intergranular diffusion of Al in fcc Rh along the (321)[$\bar{1}$11] symmetric tilt CSL boundary (Σ7) / RPBE (remark: the same calculation in r2SCAN missed its lab check) / energy change on segregation from the lowest-energy site in bulk Rh (negative if energetically favourable) -0.14 eV